Calculated properties

Within r2SCAN meta-GGA, a near-interface As dangling bond backed by Al, Ga and In (one each) in an Al₂O₃ on As-terminated In₀.₅Ga₀.₅As(001) stack (1.1 Å into the In0.5Ga0.5As from interface 1, the upper As-terminated (001) face of In0.5Ga0.5As against Al2O3, total charge 0, reaction: among the atoms of As• + HF, a step that breaks F-H and forms As-H) (remark: one path at one site in one model; a more direct path may be much lower; only H's modes are counted, with one too many at the saddle; not checked against measurements) is found to have a zero-point correction to the forward barrier (with hydrogen) of -0.116 eV, a zero-point correction to the forward barrier (with deuterium) of -0.082 eV, a zero-point correction to the reverse barrier (with hydrogen) of -0.073 eV, a zero-point correction to the reverse barrier (with deuterium) of -0.052 eV, a zero-point correction to the reaction energy (with hydrogen) of -0.043 eV and a zero-point correction to the reaction energy (with deuterium) of -0.030 eV.

Within r2SCAN meta-GGA, near-interfacial V_O in an amorphous SiO2/InGaZnO4 bilayer, both layers amorphous (3.1 Å into the amorphous InGaZnO4 from interface 2, total charge +1, reaction: H in the O vacancy → the vacancy + H on a nearby anion) (remark: one path at one site in one model; the products have a lower arrangement; only H's modes are counted; not checked against measurements) is found to have a zero-point correction to the forward barrier (with hydrogen) of -0.064 eV, a zero-point correction to the forward barrier (with deuterium) of -0.045 eV, a zero-point correction to the reverse barrier (with hydrogen) of -0.174 eV, a zero-point correction to the reverse barrier (with deuterium) of -0.123 eV, a zero-point correction to the reaction energy (with hydrogen) of 0.110 eV and a zero-point correction to the reaction energy (with deuterium) of 0.078 eV.

Within r2SCAN meta-GGA, a normal Si-Si bond near the interface between nitrided SiO2 and Si(001) (1.2 Å into the Si from interface 1, total charge 0, reaction: Si-Si + H2O → Si-OH + H-Si) (remark: one path at one site in one model; only H's modes are counted; not checked against measurements) is found to have a zero-point correction to the forward barrier (with hydrogen) of -0.184 eV, a zero-point correction to the forward barrier (with deuterium) of -0.130 eV, a zero-point correction to the reverse barrier (with hydrogen) of -0.074 eV, a zero-point correction to the reverse barrier (with deuterium) of -0.052 eV, a zero-point correction to the reaction energy (with hydrogen) of -0.110 eV and a zero-point correction to the reaction energy (with deuterium) of -0.078 eV.

Within r2SCAN meta-GGA, a Ga dangling bond (backed by two As and one O) near the interface of Al2O3 on Ga-terminated GaAs(001) (0.5 Å into the GaAs from interface 2, the lower cation-terminated (001) face of GaAs against Al2O3, total charge +1, reaction: Ga-H + H on an anion → bare Ga + H2) (remark: one path at one site in one model; only H's modes are counted; not checked against measurements) is found to have a zero-point correction to the forward barrier (with hydrogen) of -0.135 eV, a zero-point correction to the forward barrier (with deuterium) of -0.096 eV, a zero-point correction to the reverse barrier (with hydrogen) of -0.011 eV, a zero-point correction to the reverse barrier (with deuterium) of -0.008 eV, a zero-point correction to the reaction energy (with hydrogen) of -0.124 eV and a zero-point correction to the reaction energy (with deuterium) of -0.088 eV.

host O atom near the interface of a-Al2O3 on a-InGaZnO4 (3.9 Å into the amorphous InGaZnO4 from interface 2, total charge +1, reaction: O-H → H on another O, sought towards the channel's middle) was studied in r2SCAN meta-GGA (remark: one path at one site in one model; may include a change elsewhere in the stack; the reactants have a lower arrangement; the products have a lower arrangement; only H's modes are counted, with one too many at the saddle; not checked against measurements), where its zero-point correction to the forward barrier (with hydrogen) equals -0.079 eV, its zero-point correction to the forward barrier (with deuterium) equals -0.056 eV, its zero-point correction to the reverse barrier (with hydrogen) equals -0.090 eV, its zero-point correction to the reverse barrier (with deuterium) equals -0.064 eV, its zero-point correction to the reaction energy (with hydrogen) equals 0.011 eV and its zero-point correction to the reaction energy (with deuterium) equals 0.008 eV.

a threefold-coordinated Si atom with one dangling bond and three C neighbours, near the interface between SiO2 and 4H-SiC(11-20) (0.8 Å into the 4H-SiC from interface 1, total charge 0, reaction: Si• + H2 → Si-H + H) was studied in r2SCAN meta-GGA (remark: one path at one site in one model; the end is hardly a minimum; only H's modes are counted; the same calculation in HSE06 missed its lab check), where its zero-point correction to the forward barrier (with hydrogen) equals -0.118 eV, its zero-point correction to the forward barrier (with deuterium) equals -0.083 eV, its zero-point correction to the reverse barrier (with hydrogen) equals -0.039 eV, its zero-point correction to the reverse barrier (with deuterium) equals -0.028 eV, its zero-point correction to the reaction energy (with hydrogen) equals -0.079 eV and its zero-point correction to the reaction energy (with deuterium) equals -0.056 eV.

Within r2SCAN meta-GGA, near-interfacial V_O in an amorphous Al2O3/SiO2 bilayer, both layers amorphous (0.9 Å into the amorphous SiO2 from interface 1, total charge 0, reaction: Si-Si + H2 → Si-H + H-Si) (remark: one path at one site in one model; only H's modes are counted; not checked against measurements) is found to have a zero-point correction to the forward barrier (with hydrogen) of 0.069 eV, a zero-point correction to the forward barrier (with deuterium) of 0.049 eV, a zero-point correction to the reverse barrier (with hydrogen) of -0.103 eV, a zero-point correction to the reverse barrier (with deuterium) of -0.073 eV, a zero-point correction to the reaction energy (with hydrogen) of 0.172 eV and a zero-point correction to the reaction energy (with deuterium) of 0.122 eV.

Within r2SCAN meta-GGA, near-interfacial V_O in an amorphous Al2O3/In3GaZn2O8 bilayer, both layers amorphous (6.6 Å into the amorphous In3GaZn2O8 from interface 2, total charge +2, reaction: H in the O vacancy + H on a nearby anion → the vacancy + H2) (remark: one path at one site in one model; only H's modes are counted; not checked against measurements) is found to have a zero-point correction to the forward barrier (with hydrogen) of -0.123 eV, a zero-point correction to the forward barrier (with deuterium) of -0.087 eV, a zero-point correction to the reverse barrier (with hydrogen) of -0.041 eV, a zero-point correction to the reverse barrier (with deuterium) of -0.029 eV, a zero-point correction to the reaction energy (with hydrogen) of -0.082 eV and a zero-point correction to the reaction energy (with deuterium) of -0.058 eV.

a Si dangling bond (backed by three O) near the interface of SiO2 on Si0.5Ge0.5(001) strained to Si (3.6 Å into the amorphous SiO2 from interface 2, total charge +1, reaction: Si-H + H on an anion → bare Si + H2) was studied in r2SCAN meta-GGA (remark: one path at one site in one model; only H's modes are counted; the same calculation in HSE06 missed its lab check), where its zero-point correction to the forward barrier (with hydrogen) equals -0.150 eV, its zero-point correction to the forward barrier (with deuterium) equals -0.106 eV, its zero-point correction to the reverse barrier (with hydrogen) equals 0.009 eV, its zero-point correction to the reverse barrier (with deuterium) equals 0.006 eV, its zero-point correction to the reaction energy (with hydrogen) equals -0.159 eV and its zero-point correction to the reaction energy (with deuterium) equals -0.112 eV.

Within r2SCAN meta-GGA, an O vacancy near the interface of SiO2 on a Si0.75Ge0.25(001) layer strained to the Si lattice (0.1 Å into the amorphous SiO2 from interface 1, total charge 0, reaction: Si-Si + HF → Si-F + H-Si) (remark: one path at one site in one model; only H's modes are counted; not checked against measurements) is found to have a zero-point correction to the forward barrier (with hydrogen) of -0.162 eV, a zero-point correction to the forward barrier (with deuterium) of -0.115 eV, a zero-point correction to the reverse barrier (with hydrogen) of -0.105 eV, a zero-point correction to the reverse barrier (with deuterium) of -0.074 eV, a zero-point correction to the reaction energy (with hydrogen) of -0.057 eV and a zero-point correction to the reaction energy (with deuterium) of -0.040 eV.

an O vacancy near the interface of La-doped HfO2/SiO2 on Si(001) (0.3 Å into the amorphous SiO2 from interface 3, the second interface of SiO2 with HfO2, total charge +1, reaction: H in the O vacancy → the vacancy + H on a nearby anion) was studied in r2SCAN meta-GGA (remark: one path at one site in one model; only H's modes are counted; not checked against measurements), where its zero-point correction to the forward barrier (with hydrogen) equals -0.073 eV, its zero-point correction to the forward barrier (with deuterium) equals -0.052 eV, its zero-point correction to the reverse barrier (with hydrogen) equals -0.149 eV, its zero-point correction to the reverse barrier (with deuterium) equals -0.106 eV, its zero-point correction to the reaction energy (with hydrogen) equals 0.076 eV and its zero-point correction to the reaction energy (with deuterium) equals 0.054 eV.

Within r2SCAN meta-GGA, near-interface V_N, Si3N4 on the polar faces of GaN (5.1 Å into the amorphous Si3N4 from interface 1, the Ga face, (0001), of GaN against Si3N4, total charge +1, reaction: among the atoms of the N vacancy + H2, a step that breaks Si-N, Si-N and H-H and forms H-Si, N-Si, Si-H, Si-H and Si-N) (remark: one path at one site in one model; a more direct path may be much lower; only H's modes are counted, with one too many at the saddle; not checked against measurements) is found to have a zero-point correction to the forward barrier (with hydrogen) of -0.009 eV, a zero-point correction to the forward barrier (with deuterium) of -0.007 eV, a zero-point correction to the reverse barrier (with hydrogen) of -0.104 eV, a zero-point correction to the reverse barrier (with deuterium) of -0.074 eV, a zero-point correction to the reaction energy (with hydrogen) of 0.095 eV and a zero-point correction to the reaction energy (with deuterium) of 0.067 eV.

Within r2SCAN meta-GGA, near-interfacial V_O in an amorphous HfO2/Al2O3 bilayer, both layers amorphous (1.9 Å into the amorphous HfO2 from interface 1, total charge 0, reaction: the O vacancy + H2 → 2 H on its cations) (remark: one path at one site in one model; only H's modes are counted; not checked against measurements) is found to have a zero-point correction to the forward barrier (with hydrogen) of -0.028 eV, a zero-point correction to the forward barrier (with deuterium) of -0.020 eV, a zero-point correction to the reverse barrier (with hydrogen) of -0.022 eV, a zero-point correction to the reverse barrier (with deuterium) of -0.016 eV, a zero-point correction to the reaction energy (with hydrogen) of -0.006 eV and a zero-point correction to the reaction energy (with deuterium) of -0.004 eV.

Within r2SCAN meta-GGA, an N dangling bond (backed by three Ga) near the interface of SiO2 on the polar faces of Al0.25Ga0.75N (0.9 Å into the Al0.25Ga0.75N from interface 2, the N face, (000-1), of Al0.25Ga0.75N against SiO2, total charge +1, reaction: N-H + H on an anion → bare N + H2) (remark: one path at one site in one model; a lower spin state wasn't relaxed; only H's modes are counted; not checked against measurements) is found to have a zero-point correction to the forward barrier (with hydrogen) of -0.312 eV, a zero-point correction to the forward barrier (with deuterium) of -0.221 eV, a zero-point correction to the reverse barrier (with hydrogen) of -0.025 eV, a zero-point correction to the reverse barrier (with deuterium) of -0.018 eV, a zero-point correction to the reaction energy (with hydrogen) of -0.287 eV and a zero-point correction to the reaction energy (with deuterium) of -0.203 eV.

Within r2SCAN meta-GGA, an O vacancy near the monoclinic-HfO2(001)/amorphous-SiO2 interface (0.7 Å into the monoclinic HfO2 from interface 1, total charge +2, reaction: H in the O vacancy + H on a nearby anion → the vacancy + H2) (remark: one path at one site in one model; only H's modes are counted; not checked against measurements) is found to have a zero-point correction to the forward barrier (with hydrogen) of -0.105 eV, a zero-point correction to the forward barrier (with deuterium) of -0.074 eV, a zero-point correction to the reverse barrier (with hydrogen) of -0.064 eV, a zero-point correction to the reverse barrier (with deuterium) of -0.045 eV, a zero-point correction to the reaction energy (with hydrogen) of -0.041 eV and a zero-point correction to the reaction energy (with deuterium) of -0.029 eV.

Within r2SCAN meta-GGA, a Si dangling bond (backed by three Si) near the interface of HfO2 on Si(001) (0.7 Å into the Si from interface 2, the lower (001) face of Si against HfO2, total charge +1, reaction: Si-H + H on an anion → bare Si + H2) (remark: one path at one site in one model; may include a change elsewhere in the stack; only H's modes are counted, with one too many at the saddle; the same calculation in HSE06 missed its lab check) is found to have a zero-point correction to the forward barrier (with hydrogen) of -0.126 eV, a zero-point correction to the forward barrier (with deuterium) of -0.089 eV, a zero-point correction to the reverse barrier (with hydrogen) of -0.002 eV, a zero-point correction to the reverse barrier (with deuterium) of -0.002 eV, a zero-point correction to the reaction energy (with hydrogen) of -0.123 eV and a zero-point correction to the reaction energy (with deuterium) of -0.087 eV.

Within r2SCAN meta-GGA, non-defect Al-O bond near the interface of a-Al2O3 covered by a-ZrO2 (1.0 Å into the amorphous Al2O3 from interface 1, total charge 0, reaction: Al-O + H2 → Al-H + H-O) (remark: one path at one site in one model; only H's modes are counted, with one too many at the saddle; not checked against measurements) is found to have a zero-point correction to the forward barrier (with hydrogen) of -0.033 eV, a zero-point correction to the forward barrier (with deuterium) of -0.023 eV, a zero-point correction to the reverse barrier (with hydrogen) of -0.041 eV, a zero-point correction to the reverse barrier (with deuterium) of -0.029 eV, a zero-point correction to the reaction energy (with hydrogen) of 0.008 eV and a zero-point correction to the reaction energy (with deuterium) of 0.006 eV.

Within r2SCAN meta-GGA, host O atom near the interface of a-Al2O3 on a-InGaZn4O7 (1.0 Å into the amorphous InGaZn4O7 from interface 1, total charge +1, reaction: among the atoms of O-H, a step that breaks Zn-O and O-H and forms In-O and O-H) (remark: one path at one site in one model; a more direct path may be much lower; only H's modes are counted; not checked against measurements) is found to have a zero-point correction to the forward barrier (with hydrogen) of -0.149 eV, a zero-point correction to the forward barrier (with deuterium) of -0.105 eV, a zero-point correction to the reverse barrier (with hydrogen) of -0.128 eV, a zero-point correction to the reverse barrier (with deuterium) of -0.091 eV, a zero-point correction to the reaction energy (with hydrogen) of -0.021 eV and a zero-point correction to the reaction energy (with deuterium) of -0.015 eV.

Within r2SCAN meta-GGA, an O monovacancy near the interface of Al2O3-capped, In-terminated InP(001) (0.1 Å into the amorphous Al2O3 from interface 1, the upper cation-terminated (001) face of InP against Al2O3, total charge +1, reaction: H in the O vacancy → the vacancy + H on a nearby anion) (remark: one path at one site in one model; the products have a lower arrangement; only H's modes are counted; not checked against measurements) is found to have a zero-point correction to the forward barrier (with hydrogen) of -0.082 eV, a zero-point correction to the forward barrier (with deuterium) of -0.058 eV, a zero-point correction to the reverse barrier (with hydrogen) of -0.187 eV, a zero-point correction to the reverse barrier (with deuterium) of -0.133 eV, a zero-point correction to the reaction energy (with hydrogen) of 0.105 eV and a zero-point correction to the reaction energy (with deuterium) of 0.075 eV.

an O vacancy near the interface of amorphous ZrO2 on amorphous SiO2 (5.6 Å into the amorphous ZrO2 from interface 1, total charge +1, reaction: H in the O vacancy → the vacancy + H on a nearby anion) was studied in r2SCAN meta-GGA (remark: one path at one site in one model; the products have a lower arrangement; only H's modes are counted; not checked against measurements), where its zero-point correction to the forward barrier (with hydrogen) equals -0.055 eV, its zero-point correction to the forward barrier (with deuterium) equals -0.039 eV, its zero-point correction to the reverse barrier (with hydrogen) equals -0.143 eV, its zero-point correction to the reverse barrier (with deuterium) equals -0.101 eV, its zero-point correction to the reaction energy (with hydrogen) equals 0.089 eV and its zero-point correction to the reaction energy (with deuterium) equals 0.063 eV.

Within r2SCAN meta-GGA, an O vacancy near the interface of amorphous Al2O3 on bixbyite In2O3(001) (0.0 Å into the bixbyite In2O3 from interface 1, total charge +2, reaction: H in the O vacancy + H on a nearby anion → the vacancy + H2) (remark: one path at one site in one model; only H's modes are counted; not checked against measurements) is found to have a zero-point correction to the forward barrier (with hydrogen) of -0.073 eV, a zero-point correction to the forward barrier (with deuterium) of -0.052 eV, a zero-point correction to the reverse barrier (with hydrogen) of 0.031 eV, a zero-point correction to the reverse barrier (with deuterium) of 0.022 eV, a zero-point correction to the reaction energy (with hydrogen) of -0.104 eV and a zero-point correction to the reaction energy (with deuterium) of -0.074 eV.

near-interfacial V_O in an amorphous HfO2/InGaZn4O7 bilayer, both layers amorphous (1.8 Å into the amorphous InGaZn4O7 from interface 1, total charge +1, reaction: H in the O vacancy → the vacancy + H on a nearby anion) was studied in r2SCAN meta-GGA (remark: one path at one site in one model; the products have a lower arrangement; only H's modes are counted; not checked against measurements), where its zero-point correction to the forward barrier (with hydrogen) equals -0.065 eV, its zero-point correction to the forward barrier (with deuterium) equals -0.046 eV, its zero-point correction to the reverse barrier (with hydrogen) equals -0.160 eV, its zero-point correction to the reverse barrier (with deuterium) equals -0.113 eV, its zero-point correction to the reaction energy (with hydrogen) equals 0.095 eV and its zero-point correction to the reaction energy (with deuterium) equals 0.067 eV.

a Si dangling bond (backed by three Si) near the interface of Si2N2O on Si(001) (1.0 Å into the Si from interface 2, total charge +1, reaction: Si-H + H in a bond of the channel → bare Si + H2) was studied in r2SCAN meta-GGA (remark: one path at one site in one model; the H2 is bound to the site; the reactants have a lower arrangement; only H's modes are counted; the same calculation in HSE06 missed its lab check), where its zero-point correction to the forward barrier (with hydrogen) equals -0.067 eV, its zero-point correction to the forward barrier (with deuterium) equals -0.048 eV, its zero-point correction to the reverse barrier (with hydrogen) equals -0.065 eV, its zero-point correction to the reverse barrier (with deuterium) equals -0.046 eV, its zero-point correction to the reaction energy (with hydrogen) equals -0.003 eV and its zero-point correction to the reaction energy (with deuterium) equals -0.002 eV.

Within r2SCAN meta-GGA, a Si dangling bond (back-bonded to two Ge and one O) near the HfO2/SiO2/Si0.75Ge0.25(001) interface with Si0.75Ge0.25 strained to Si (0.4 Å into the Si0.75Ge0.25 from interface 4, the lower (001) face of Si0.75Ge0.25 against SiO2, total charge -1, reaction: Si-H → bare Si + H in a nearby bond) (remark: one path at one site in one model; the bonds that change differ from those named; only H's modes are counted; the same calculation in HSE06 missed its lab check) is found to have a zero-point correction to the forward barrier (with hydrogen) of -0.103 eV, a zero-point correction to the forward barrier (with deuterium) of -0.073 eV, a zero-point correction to the reverse barrier (with hydrogen) of -0.108 eV, a zero-point correction to the reverse barrier (with deuterium) of -0.077 eV, a zero-point correction to the reaction energy (with hydrogen) of 0.005 eV and a zero-point correction to the reaction energy (with deuterium) of 0.004 eV.